{"compound": "C7H8N2O8", "space_group": "P-1, no. 2", "method": "r²SCAN+rVV10", "distance to the next valence band [eV]": 0.00}
{"compound": "As1 Cl1 Hg3 O4", "space_group": "P213, no. 198", "method": "r2SCAN", "distance to the next valence band [eV]": 0.00}
{"compound": "SmMo2SbO9", "space_group": "C2/c", "method": "r2SCAN", "distance to the next valence band [eV]": 0.00}
{"compound": "Na5MoO4N", "space_group": "Cmcm", "method": "r2SCAN", "distance to the next valence band [eV]": 0.00}
{"compound": "Ge1 Li2 Pb1 S4", "space_group": "I-42m, no. 121", "method": "r2SCAN", "distance to the next valence band [eV]": 0.20}
{"compound": "Al1 Ba2 Sb1 Te5", "space_group": "Cmc21, no. 36", "method": "r²SCAN+rVV10", "distance to the next valence band [eV]": 0.32}
{"compound": "Al3 B1 N4", "space_group": "Cm, no. 8", "method": "r2SCAN", "distance to the next valence band [eV]": 0.01}
{"compound": "Br1 N1 Nd2 O1", "space_group": "P3m1, no. 156", "method": "r2SCAN", "distance to the next valence band [eV]": 0.03}
{"compound": "Cu4 Sn1 Sr1", "space_group": "F-43m, no. 216", "method": "r2SCAN", "distance to the next valence band [eV]": 1.40}
{"compound": "Bi2 O9 Ra3 Sr1", "space_group": "P-3m1, no. 164", "method": "r2SCAN", "distance to the next valence band [eV]": 0.00}
{"compound": "In4 O9 Sc2", "space_group": "P-3c1, no. 165", "method": "r2SCAN", "distance to the next valence band [eV]": 0.00}
{"compound": "C12H19Cl2N3OPd", "space_group": "P-1, no. 2", "method": "r²SCAN+rVV10", "distance to the next valence band [eV]": 0.00}
{"compound": "Li2Be2O3", "space_group": "C2/c", "method": "r2SCAN", "distance to the next valence band [eV]": 0.08}
{"compound": "CaLa2Te4", "space_group": "I-42d", "method": "r²SCAN+rVV10", "distance to the next valence band [eV]": 0.00}
{"compound": "NaSb2F7·H2O", "space_group": "P21/c, no. 14", "method": "r2SCAN", "distance to the next valence band [eV]": 0.00}
{"compound": "C14H14O3", "space_group": "P-1, no. 2", "method": "r²SCAN+rVV10", "distance to the next valence band [eV]": 0.06}
{"compound": "CaAc2ZrO6", "space_group": "P21/c", "method": "r2SCAN", "distance to the next valence band [eV]": 0.00}
{"compound": "Li1 P1 Ra1", "space_group": "Pnma, no. 62", "method": "r²SCAN+rVV10", "distance to the next valence band [eV]": 0.00}
{"compound": "C16H15N3", "space_group": "P-1, no. 2", "method": "r²SCAN+rVV10", "distance to the next valence band [eV]": 0.17}
{"compound": "Li1 Sc1 Se2", "space_group": "R-3m, no. 166", "method": "r2SCAN", "distance to the next valence band [eV]": 0.00}
{"compound": "F6 Li1 Na2 Tl1", "space_group": "P21/c, no. 14", "method": "r2SCAN", "distance to the next valence band [eV]": 0.00}
{"compound": "I6 K1 Pr1 Tl2", "space_group": "R3, no. 146", "method": "r²SCAN+rVV10", "distance to the next valence band [eV]": 0.21}
{"compound": "O8 Ta2 U1", "space_group": "C2/m, no. 12", "method": "r2SCAN", "distance to the next valence band [eV]": 0.05}
{"compound": "La2O2(CN2)", "space_group": "P-3m1", "method": "r2SCAN", "distance to the next valence band [eV]": 0.00}
{"compound": "H2 I1 Pr1", "space_group": "R-3m, no. 166", "method": "r²SCAN+rVV10", "distance to the next valence band [eV]": 0.96}
{"compound": "Ag3 F12 K1 Mg4", "space_group": "Im-3, no. 204", "method": "r2SCAN", "distance to the next valence band [eV]": 0.00}
{"compound": "Rb1 Sm1 Te2", "space_group": "R-3m, no. 166", "method": "r²SCAN+rVV10", "distance to the next valence band [eV]": 0.00}
{"compound": "ReAlGe", "space_group": "I4mm", "method": "r2SCAN", "distance to the next valence band [eV]": 0.98}
{"compound": "O8 S1 V2", "space_group": "Pnma, no. 62", "method": "r²SCAN+rVV10", "distance to the next valence band [eV]": 0.00}
{"compound": "As1 Cu1 O1 Se1", "space_group": "P21, no. 4", "method": "r2SCAN", "distance to the next valence band [eV]": 0.12}
{"compound": "C8H14O4", "space_group": "P21/c, no. 14", "method": "r²SCAN+rVV10", "distance to the next valence band [eV]": 0.00}
{"compound": "Br3 Cl1 I3 Nb3 Se1", "space_group": "P3m1, no. 156", "method": "r²SCAN+rVV10", "distance to the next valence band [eV]": 0.00}